SnSSe on GaSe with the Se plane at the interface (Se-Sn-S upward), AbbA BaC stacking, sites labeled bottom to top, uppercase for anions and lowercase for cations, strained to the same lattice parameter; HSE06 on r2SCAN+rVV10 geometries (remark: not checked against measurements); calculated band-gap energy 1.3 eV
perovskite-type BaTiO₃ in which yttrium replaces 2 of the barium atoms and aluminum replaces 2 of the titanium atoms in 8 formula units, single quasirandom supercell with Cm symmetry at zero stress; DD-PBE0 on r2SCAN+rVV10 geometries (remark: not checked against measurements); calculated band-gap energy 3.8 eV